{"formula": "strontium uranium bromide (SrUBr6)", "sg": "C2/c", "xc": "r2SCAN+rVV10", "mean Bader charge on strontium atoms [e]": 1.59, "mean Bader charge on uranium atoms [e]": 2.23, "mean Bader charge on bromine atoms [e]": -0.64}
{"formula": "ErYO2Se", "sg": "P3m1", "xc": "r2SCAN", "remark": "4f levels left out", "theoretical band gap [eV]": 2.56}
{"formula": "PdAgZn2", "sg": "P4/mmm", "xc": "r2SCAN", "N(EF) [per eV per atom]": 0.30}
{"formula": "Zr2CoZn3 intermetallic", "sg": "R-3m", "xc": "r2SCAN", "Co quadrupolar coupling constant CQ (absolute value) [MHz]": 31.9, "highest NQR transition frequency for Co [MHz]": 6.84, "main component Vzz of the EFG tensor at Zn [×10²¹ V/m²]": 3.54, "quadrupole asymmetry parameter for zinc": 0.72, "Zn quadrupolar coupling constant CQ (absolute value) [MHz]": 10.4, "highest NQR transition frequency for Zn [MHz]": 2.90}
{"formula": "CaCl2H2Sr", "sg": "P4mm", "xc": "r2SCAN", "me* [m_0]": 0.60}
{"formula": "radium magnesium ruthenium oxide (Ra2MgRuO6)", "sg": "Fm-3m", "xc": "r2SCAN", "4d orbital population per Ru atom (occupied states)": 5.5, "Ru 4d-band center vs. EF (occupied states) [eV]": -4.65, "2p orbital population per O atom (occupied states)": 5.1, "O 2p-band center vs. EF (occupied states) [eV]": -2.61}
{"formula": "C15H13NO", "sg": "Cc", "xc": "r2SCAN+rVV10", "∂Eg/∂p [meV/GPa]": -106, "theoretical band gap volume deformation potential [eV]": 1.26, "theoretical derivative of the smallest direct gap with respect to ln V [eV]": 0.64, "bulk modulus [GPa]": 11.9}
{"formula": "PaPu2F11", "sg": "Ibam", "xc": "r2SCAN+U", "site-resolved magnetic moment (Pa) [μ_B]": 0.08, "site-resolved magnetic moment (Pu) [μ_B]": 4.31}
{"formula": "zinc cobalt tin fluoride (ZnCoSnF6)", "sg": "P312", "xc": "r2SCAN+U", "average Bader volume of Zn [Å^3]": 8.6, "average Bader volume of Co [Å^3]": 9.2, "average Bader volume of Sn [Å^3]": 20.0, "average Bader volume of F [Å^3]": 14.8}
{"formula": "GeIrSe4", "sg": "C2/m", "xc": "r2SCAN+rVV10", "ħω_p (intraband, unscreened) [eV]": 2.47, "minimum unscreened plasma energy over polarizations [eV]": 1.84, "lowest plasmon excitation energy [eV]": 1.23, "width of the transparency window above the plasmon [eV]": 0.00, "solar absorptance of an opaque sample [%]": 62, "luminous transmittance T_lum for a 10 nm thin film [%]": 39}
{"formula": "Tl2MgF8", "sg": "C2/m", "xc": "r2SCAN", "me* [m_0]": 0.49}
{"formula": "Ni3RhZn4", "sg": "Pmmm", "xc": "r2SCAN", "N(EF) [per eV per atom]": 0.26}